compound; symmetry; functional; result
Al₂AgSc₂; C2/m; r2SCAN; formation energy -0.4 eV per atom
CrP2Se6; R3; HSE06; theoretical band gap 0.0 eV